Formula	Space group	System	Method	Result
LiCaSi2	Pnma	Mg substituting for Li, 12.5% Mg	DFT (PBEsol)	electronic DOS in a window of about ±0.4 eV centered on the Fermi energy 0.273 states/eV per atom
CaRhP	P213	(001) facet, 12.3 Å film	DFT (PBEsol)	surface energy γ 1.4 J/m²